DFT results

r²SCAN, initial state alone run on trigonal Li₂O₉Ti₄ in P3̄c1, trigonal, element: O finished: average O 1s binding energy in the initial-state approximation = 526.25 eV, initial-state ΔE_B of O 1s (max − min over sites) = 0.11 eV